crystal  space group  method  result
Cu2In2Te3S  C2  PET-OMat-S (machine-learned potential)  bulk modulus 47 GPa
rhombohedral Ba3Ta2O8  R-3m, No. 166  PET-OMAD-S (machine-learned potential)  atomic volume 17.2 Å3/atom